First-principles data

compound; case; method; shortest bond from adsorbate O to surface W [Å]
trifluoroacetylacetone (enol) adsorbed on bare W(110); undissociated, 0.88 molecules/nm²; rev-vdW-DF2; 2.02